Computed values

## 4H-silicon carbide, carbon–gallium defect pair (C(Si)–Ga(Si)), 4H polytype, charge 0, spin 1/2, on the hexagonal site of Si and the quasi-cubic site of Si, about Cs symmetry, nucleus: C with 4 Si at 1.89 Å, 6.3 Å from the atom with the most spin, mean of 2 alike
PBEsol on HSE06 geometries results
carbon-13 contact hyperfine coupling: 2.40 MHz
anisotropic ¹³C HFC A_aniso (A∥ = A_iso + 2A_aniso): 3.10 MHz
N↑ − N↓ in the atom's Voronoi cell: 0.028 electrons

## C (space group Fd-3m), Mg on C's site next to interstitial C, charge -1, spin 1/2, about Cs symmetry, nucleus: C with 4 C at 1.34 to 1.51 Å, part of the defect, 1.34 Å from the atom with the most spin
PBEsol on HSE06 geometries results
carbon-13 contact hyperfine coupling: -18.9 MHz
anisotropic ¹³C HFC A_aniso (A∥ = A_iso + 2A_aniso): -2.20 MHz
N↑ − N↓ in the atom's Voronoi cell: 0.009 electrons